Calculated properties

Li2CuAlAs2 (R3m) | PET-MAD-S 1.6 (machine-learned potential) | B0 42 GPa
ordered Zn0.5Hg0.5Te (P-4m2) | Stillinger-Weber (force field) | B0 47 GPa
GeC7 (P-43m) | SevenNet-0 (machine-learned potential) | B0 248 GPa
Hf4TaVNb2N8 (Fmm2) | MACE-MPA-0 (machine-learned potential) | B0 281 GPa